Computed values

chalcopyrite AgAlS₂ (I4̄2d), under 1.5 GPa | DFT (r2SCAN) | low-frequency dielectric constant: 7
tetragonal CdZnGaAl₂ (I4mm) | DFT (r2SCAN) | volume per atom: 18 A^3/atom